DFT results

Compound, Space group, System, Method, K dopant offset from the lattice site at q = 0 [Å]
ZnInGaO4, R3m, K on Ga's site, DD-RSH-CAM, 0.03